First-principles data

r²SCAN+rVV10 run on K2NaHTe (space group P4/mmm, #123) finished: field gradient Vzz (K) = -1.04 ×10²¹ V/m², field gradient's asymmetry (K) = 0.09, quadrupole coupling size (K) = 1.51 MHz, highest NQR line (K) = 0.758 MHz, field gradient Vzz (Na) = -0.94 ×10²¹ V/m², field gradient's asymmetry (Na) = 0.00
r²SCAN run on Ca4MgRh (space group C2/c, #15) finished: width of hyperbolic range = 0.00 eV, mean interband ε2 from 800 to 2500 nm = 33
r²SCAN run on EuNb2V2O11 (space group R-3m, #166) finished: states at the Fermi level per eV per atom of its element (Eu 5d) = 0.014, states at the Fermi level per eV per atom of its element (Eu 4f) = 5.02, states at the Fermi level per eV per atom of its element (Nb 4d) = 0.90, states at the Fermi level per eV per atom of its element (V 3d) = 0.32, states at the Fermi level per eV per atom of its element (O 2p) = 0.032
r²SCAN run on La2YPd4Sn3 (space group P-4m2), 119Sn Mössbauer spectrum finished: mean isomer shift against CaSnO3 or SnO2 = 1.67 mm/s
r²SCAN run on Dy3Si2O6Cl5 (space group C2/m, #12) finished: volume = 19.3 Å³ per atom
r²SCAN run on RhInSn2 (space group Cmcm, #63) finished: reflectance (450 nm) = 55 %, reflectance (550 nm) = 58 %, reflectance (633 nm) = 60 %, reflectance (650 nm) = 60 %
r²SCAN+U run on chromium niobate (space group I41md, #109) finished: electron mass (in the ab plane) = 2.8 m_e, electron mass (along c) = 2.5 m_e
r²SCAN+U shifted to the HSE06 gap run on PbCoPuO6 (space group P-31c) finished: refractive index at long wavelengths = 2.55, electronic permittivity = 6.52, refractive index at 589 nm = 2.87, birefringence at long wavelengths = 0.119, birefringence at 589 nm = 0.107, onset of direct absorption at 1 per μm = 2.40 eV